{"formula": "Cu2HgSnTe3Se", "sg": "Cm", "xc": "r2SCAN+rVV10", "elastic constant C44 [GPa]": 28.5, "elastic constant C55 [GPa]": 27.6, "elastic constant C66 [GPa]": 12.6, "elastic constant C15 [GPa]": -1.0, "elastic constant C25 [GPa]": -0.1, "elastic constant C35 [GPa]": -0.8}
{"formula": "hexagonal VCrS₄", "sg": "P6̄m2", "xc": "r2SCAN+rVV10", "dE_g/dP [meV/GPa]": -94.3, "calculated bandgap volume deformation potential αV [eV]": 3.22, "d ln μ/d ln V of the magnetic moment μ": 0.73, "bulk modulus (K) [GPa]": 34.2}
{"formula": "cubic CdDy₂Te₄", "sg": "Fd3̄m", "xc": "r2SCAN+rVV10 shifted to the HSE06 gap", "linear absorption coefficient (direct transitions, 589 nm) [per μm]": 1.6, "maximum theoretical PV efficiency for a 0.5-micrometer-thick absorber (direct absorption only) [%]": 10.7}
{"formula": "rhombohedral Ga₂Rh₂Mg₃", "sg": "R3̄m", "xc": "DFT (r2SCAN)", "remark": "metallic, and in good metals electrons carry most of the heat", "K/G": 2.46, "longitudinal wave velocity [km/s]": 4.82, "shear-wave speed cs [km/s]": 2.47, "average sound velocity [km/s]": 2.77, "θD [K]": 325, "amorphous limit of the lattice thermal conductivity [W m-1 K-1]": 0.84}
{"formula": "K2NHS2O6", "sg": "C2/c", "xc": "DFT (r2SCAN)", "S 3p PDOS per atom integrated over occupied states": 1.4, "occupied S 3p band center relative to the valence band maximum [eV]": -6.62, "O 2p PDOS per atom integrated over occupied states": 4.9, "occupied O 2p band center relative to the valence band maximum [eV]": -2.85}
{"formula": "monoclinic C₇H₇NO₄S", "sg": "P2₁/c", "xc": "r2SCAN+rVV10 shifted to the HSE06 gap", "RI at 589 nm (along b)": 1.67, "principal index of refraction at λ = 589 nm with vibration direction 40° from c": 1.90, "refractive index for 589 nm light polarised at an angle of 39° to the a-axis": 1.95}
{"formula": "tetragonal InPtAu₂", "sg": "P4/mmm", "xc": "DFT (r2SCAN)", "electric field gradient Vzz at In [×10²¹ V/m²]": 5.56, "EFG asymmetry parameter η at the In site": 0.00, "magnitude of the In quadrupole coupling constant [MHz]": 104, "position of the highest-frequency peak in the indium NQR spectrum [MHz]": 17.3}
{"formula": "tetragonal Ga₄Nb₂Hf", "sg": "I4/mmm", "xc": "DFT (r2SCAN)", "intensity reflection coefficient at 450 nm [%]": 51, "intensity reflection coefficient at 550 nm [%]": 45, "intensity reflection coefficient at 633 nm [%]": 52, "intensity reflection coefficient at 650 nm [%]": 52}
{"formula": "cubic FeWGe", "sg": "F4̄3m", "xc": "DFT (r2SCAN)", "conduction-band density-of-states effective mass [m_e]": 0.44, "effective density of states at the conduction band edge at 300 K [cm^-3]": 7.2e+18, "energy difference between the first and second conduction bands [eV]": 1.08, "mh* [m_e]": 0.96, "mdh* [m_e]": 4.1, "effective DOS Nv (T = 300 K) [cm^-3]": 2.1e+20}
{"formula": "monoclinic C₁₆H₁₄N₈S₂", "sg": "P2₁/c", "xc": "r2SCAN+rVV10 shifted to the HSE06 gap", "principal index of refraction at λ = 589 nm with vibration direction 5° from c": 1.68, "RI at 589 nm (along b)": 1.91, "refractive index at 589 nm nearly normal to the bc plane": 2.03}
{"formula": "tetragonal zinc titanium nitride", "sg": "I4̄2d", "xc": "r2SCAN + spin-orbit coupling", "VB spin splitting [meV]": 14, "conduction-band spin splitting [meV]": 0.00}
{"formula": "tetragonal InHfSc₆", "sg": "P4/mmm", "xc": "DFT (r2SCAN)", "ρλ product along the least favorable axis [×10⁻¹⁶ Ω m²]": 28.8}